Simulation summary

When SnPbSi4Ge6 (C2) is calculated with hybrid DFT (HSE06) (remark: doubtful: it includes the strain energy of another functional's geometry), the energy relative to the composition-weighted average of SnSi2Ge3 and PbSi2Ge3 in their C2221 forms is 0.781 meV/atom.